First-principles data

Compound & Case & Theory & Remark & Result \\
\hline
amorphous In-Ga-Zn-O (In:Ga:Zn = 1:1:4) & Ga atom (bonded to 4 O; 3.11 Å from the defect) at interstitial H (charge -1; as H on metal; nearest metals Ga at 1.5 Å, Ga at 2.3 Å, Zn at 2.5 Å, Zn at 3.0 Å and Ga at 3.1 Å) & r2SCAN & not checked against measurements; a learned potential made the glass; usually not the lowest form at this charge; without the cell's charged background, about 0.2 eV higher per unit of positive charge; with the core hole its sign may differ & initial-state contribution to the Ga 1s binding energy shift from the average over Ga atoms in the defect-free film -0.24 eV; defect-induced initial-state shift in the Ga 1s binding energy of the same atom 0.03 eV \\
stack of MoSe2, MoSe2 and WSe2 (bottom to top) in AbA BcB CaC stacking & stacking listed bottom to top, anions in uppercase, layers strained to a common in-plane lattice constant & LDA & not checked against measurements & interplanar spacing across the van der Waals gap between layers 1 and 2 from the bottom 3.039 angstrom; interplanar spacing across the van der Waals gap between layers 2 and 3 from the bottom 3.066 angstrom \\
baddeleyite-type HfO$_2$ & point defect Ni$_{\mathrm{Hf}}$, charge -1, spin 1/2, about C1 symmetry, nucleus: Ni with 6 O at 1.86 to 2.22 Å, part of the defect and with the most spin & HSE06 & transition-metal guests' couplings missed their lab check; the ground state is unsure; much of the isotropic part may be the PAW potential's error; the orbital term is left out, and may be large & principal component of A(⁶¹Ni) with the smallest absolute value -84.2 MHz; principal component of A(⁶¹Ni) with the second-largest absolute value 87.2 MHz; largest-magnitude eigenvalue of the nickel-61 hyperfine coupling tensor 136 MHz; core-electron contribution to the isotropic hyperfine constant A$_{iso}$ of nickel-61 103 MHz \\
gas-phase dissociative ionization e⁻ + Ge(vinyl)4 → Ge(vinyl)3⁺ + C2H3 + 2 e⁻ & - & r2SCAN-D4//ωB97X-D3(BJ) & not checked against measurements & reaction threshold energy from thermochemistry at 0 K 9.50 eV \\
Si at the Σ9 (221)[1-10] symmetric tilt grain boundary in fcc Cu & substituting on the most compressed Cu site, one solute atom per 0.77 nm² & r2SCAN & this method missed its lab check & ΔE$_{seg}$ (bulk Cu substitutional reference, negative = exothermic segregation) 0.08 eV \\
gas-phase reaction Co(MeCp)(cod) → Co(cod) + MeCp & cod: 1,5-cyclooctadiene & a collision-limit estimate on CCSD(T)//PBE0-D3(BJ) & not checked against measurements; the program warned about an electronic state & log₁₀ of the upper-bound high-pressure-limit rate coefficient in s⁻¹ at 200 °C -32.1; log₁₀ of the upper-bound high-pressure-limit rate coefficient in s⁻¹ at 300 °C -22.8; log₁₀ of the upper-bound high-pressure-limit rate coefficient in s⁻¹ at 400 °C -16.2 \\
gaseous Zn(OH)2 & name: dihydroxozinc & ωB97M-V without VV10//ωB97X-D3(BJ) & not checked against measurements & isotropic static electronic polarizability 4.77 Å3 \\
clean (111) surface of Cu$_2$O & surface O atom (bonded to 3 Cu, and to Hf of the adsorbate; 0.3 Å above the adsorbate-free surface's top heavy atom; one of 2 alike) beside the adsorbed product of the step HfCl4 → HfCl3* + Cl*, surface coverage 0.81 nm⁻² & r2SCAN on r2SCAN+rVV10 geometries & another termination may be more stable; the surface is metastable, as it has a lower form; the product may have lower forms & ground-state QTAIM charge of O -1.15 e; range (max − min) of O 1s shifts over like atoms in the initial-state approximation 0.21 eV \\